| crystal | space group | system | theory | remark | result |
|---|---|---|---|---|---|
| β-Si3N4(0001) with 6.0 NH2 and 6.0 NH per nm² | - | reaction Si-N-H* + WF6 → Si-N-WF5* + HF (next cycle's ligand exchange; following N-H* + SiCl4 → N-SiCl3* + HCl and then N-SiCl3* + NH3 → N-SiCl2(NH2)* + HCl and then N-SiCl2(NH2)* + NH3 → N-SiCl(NH2)2* + HCl and then N-SiCl(NH2)2* + NH3 → N-Si(NH2)3* + HCl; the grafted Si is bonded to one NH of the surface), 1.50 nm² cell | r2SCAN+rVV10 | - | highest occupied orbital energy E_HOMO of the reacted slab (vacuum level at zero, any gaseous product desorbed) -5.15 eV; lowest unoccupied orbital energy of the slab on the vacuum scale after the step, once any gaseous product has left -3.72 eV; outward dipole of the supercell after the reaction and removal of any gaseous by-product, minus that of the pre-reaction surface -0.68 e Å |
| AlNi | Pm-3m, #221 | F adatom on the (110) surface, stepped (5 4 -1) surface without reconstruction, 10.5 Å terraces, step edges parallel to [1-11], one F for every 9.9 Å of step, at the terrace center and 2-fold coordinated by terrace Al | DFT-PBEsol | converged only to about 0.04 eV | work function change relative to the clean surface 0.05 eV |
| AlN | P63mc, #186 | sodium on the aluminum sublattice at a threading edge dislocation with b = 1/3⟨11-20⟩, Burgers vector 1/3⟨11-20⟩, line along [0001], glide plane (1-100), core structure: 4 ring, one defect per 10.0 Å of line | HSE06 on r2SCAN geometries | the same calculation in r2SCAN missed its lab check in Si; the clean core has a lower form, which was corrected for | dislocation binding energy of the defect with charge -2, positive if attractive 2.96 eV; dislocation binding energy of the defect with charge 0, positive if attractive 3.63 eV; dislocation binding energy of the defect with charge -1, positive if attractive 3.24 eV |
| O vacancy near the polar 4H-SiC/SiO2 interfaces (model 3) | - | a-SiO2, 5.3 Å from interface 1 with the Si-terminated (0001) face of 4H-SiC, 2-Si-bonded site | DFT-HSE06 | one site in one model | total spin magnetic moment (q = 0) 0.00 μ_B; nearest Si–Si spacing across the vacancy for q = 0 2.57 Å |
| gas-phase dissociative electron attachment e⁻ + YH(NMe2)2 → YH(NMe2)⁻ + NMe2 | - | - | ωB97M-V//ωB97X-D3(BJ) | not checked against measurements | thermochemical threshold at 0 K 2.97 eV |
| Pt2Al3 | P-3m1 | - | DFT-r2SCAN | not checked against measurements | area-normalised bulk conductance in the ballistic limit ([01-1-1] direction, 300 K) 0.440 ×10¹⁵ S/m² |
| p(2×2)-O/Ir(111) (0.25 ML, fcc hollow) | - | O atom (bonded to H and Si, and to Ir of the surface; donating an H bond to O) of intact adsorbed SiMe3(OH), areal coverage of 0.98 per square nanometer | r2SCAN+rVV10 | - | bond length d(O-H) 0.97 Å; bond length d(O-Si) 1.71 Å; O–Ir(surf) bond length 2.20 Å; H···acceptor distance of the hydrogen bond donated to O 2.09 Å; height h above the top non-H atom of the adsorbate-free slab 1.0 Å |
| N_O accompanied by added F near the interface of an a-SiO2 layer on a-InGaZnO4 (model #2) | - | 1.5 Å into the a-InGaZnO4 from interface 1 | TASK | one site in one model; a metastable level in HSE06; the glass itself may hold the carrier; the defect moves or rebonds away from this site; includes a wider rearrangement of the stack; an unsure charge correction; its depth differs with its charge; the same calculation in HSE06 missed its lab check | (+3/+2) charge transition level above the VBM of amorphous InGaZnO4 0.84 eV |
| aqueous etching reaction in which HF acts with HCl to split the Si–N bond of Si(OH)F2-NHSiH3 (a model cluster for Si3N4) | - | reactants plus 3 explicit H2O, preformed etchant complex conc. 1 M, associative mechanism | ωB97M-V/C-PCM//B3LYP-D4 | this method missed its lab check | ΔG of the reactant complex vs. separated reactants (25 °C) 25.7 kJ mol⁻¹; activation free energy ΔG‡ from the isolated reactants to TS1 at 25 °C (H transfer with formation of the Si-F bond) 37.2 kJ mol⁻¹; Gibbs free energy of the intermediate (adduct) relative to the separated reactants at 25 °C -20.8 kJ mol⁻¹; G_rel of the product complex (25 °C, reference: infinitely separated reactants) -53.3 kJ mol⁻¹ |
| reaction Rh(EtCp)(chd)* + H* → Rh(chd)* + EtCpH* on Rh(211) precovered with 11.2 H per nm² | - | 1.78 nm² cell, EtCpH: 1-ethylcyclopentadiene, chd: 1,3-cyclohexadiene | optB88-vdW//rev-vdW-DF2 | the same calculation in rev-vdW-DF2 missed its lab check on clean surfaces' barriers; an earlier saddle may be higher | activation energy relative to the separately adsorbed reactants 0.67 eV |
| amorphous phase of In-Ga-Zn-O with 1:3:2 cation stoichiometry | - | In atom (with a share of the trapped electrons; neighbours O at 2.10, 2.21, 2.23 and 2.56 Å; nearest metal Zn at 2.57 Å; 2.73 Å from the defect) at interstitial H (charge -1; as a hydroxyl; nearest metals Zn at 2.4 Å, Zn at 2.4 Å, Zn at 2.4 Å, Ga at 2.6 Å and In at 2.7 Å) | HSE06 ΔSCF on r2SCAN geometries | not checked against measurements; a learned potential made the glass; metals trap two of the electrons, and in HSE06 such forms are almost never as stable as charge +1; includes a lasting rearrangement of the glass; without the cell's charged background, about 0.2 eV higher per unit of positive charge | ΔBE(In 3d) relative to the In mean in the defect-free film -0.96 eV |
| MgO | Fm-3m | Li on Mg's site next to Li on Mg's site, in its lowest form at each charge | DFT-HSE06 | the pair may not be bound; not checked against measurements | relaxation volume for q = -2, EF at the VBM 2.4 Å^3; relaxation volume at charge -2, Fermi level at the bottom of the conduction band -18.3 Å^3; min. slope of formation energy vs. (001) biaxial tensile strain across orientational variants of the defect, q = -2, EF = VBM -37 meV/%; upper bound over defect orientations of the formation energy change per unit tensile biaxial strain in the (001) plane, charge -2, Fermi level at VBM -32 meV/%; lowest slope of formation energy vs. tensile strain among defect orientations, uniaxial stress along [110], charge -2, Fermi level at the valence band maximum -18 meV/%; max. dE_f/dε over orientations (uniaxial stress ∥ [110], tensile ε > 0, q = -2, EF = E_VBM) -15 meV/% |